crystal  space group  system  method  remark  surface energy [J/m²]
rubidium sodium lead oxide RbNaPbO3  No. 11  (21-1) slab  r²SCAN+rVV10  -  0.51
MnCo intermetallic  No. 221  (100) slab  DFT-r2SCAN  -  2.33
SnI2Cl2 (30-2)  No. 15  -  r²SCAN+rVV10  -  0.11
Ag2Au2In intermetallic  No. 15  (111) slab  DFT-r2SCAN  -  0.87
lithium cobalt sulfide LiCo5S8  No. 216  (210) slab  DFT-r2SCAN  -  0.83
TiBe intermetallic  No. 221  (221) slab  DFT-r2SCAN  -  2.78
Al2CO (01-15)  No. 166  -  DFT-r2SCAN  -  1.75
Pr12Ni6Tl  Im-3  (111) surface, no spin  DFT-r2SCAN  -  0.94
copper telluride Cu2Te3  No. 12  (111) slab  r²SCAN+rVV10  -  0.38
thorium silicide ThSi  No. 62  (102) slab  DFT-r2SCAN  -  1.28
cesium cobalt fluoride Cs3Co2F9  No. 15  (111) slab  DFT-r2SCAN  -  0.21
Sc5Ge3  P63/mcm  (10-10) surface  DFT-r2SCAN  -  1.59
cesium magnesium hydride CsMgH3  No. 166  (10-14) slab  DFT-r2SCAN  -  0.31
BaGdCuO2(BO3)  No. 100  (112) slab  DFT-r2SCAN  may be polar  1.11
P (111)  No. 12  -  r²SCAN+D4  -  0.13
cobalt silicide Co3Si  No. 194  (0001) slab, no spin  DFT-PBEsol  -  2.57
H-phase Ti2AlC (10-11)  -  -  DFT-r2SCAN  -  2.26
IrSb2  P21/c  (100) surface  DFT-r2SCAN  -  1.06
CuAlTeS (110)  No. 9  -  DFT-r2SCAN  -  0.43
CaNi4In6 intermetallic  No. 187  (11-20) slab, no spin  DFT-r2SCAN  -  0.97
platinum indium silicide Pt7InSi2  No. 139  (001) slab  DFT-r2SCAN  -  1.61
GeSiTe3 (10-12)  No. 162  -  r²SCAN+rVV10  -  0.29
Ba3NiSb2O9 (10-10)  No. 194  -  DFT-r2SCAN  -  0.90
Ta2O3(TeO3)2 (110)  No. 14  -  DFT-r2SCAN  -  0.79